Computed values

1. O vacancy near the interface of nitrided SiO2 on 4H-SiC(11-20), at a depth of 3.4 Å in amorphous SiO₂ from interface 1, 2-fold coordinated by Si: DFT (r2SCAN) (remark: one site in one model; one charge is only metastable; the same calculation in HSE06 missed its lab check) (+2/+1) charge transition level above the VBM of 4H-SiC -0.34 eV, (+2/0) charge transition level above the VBM of 4H-SiC -0.78 eV, (+1/0) charge transition level above the VBM of 4H-SiC -1.23 eV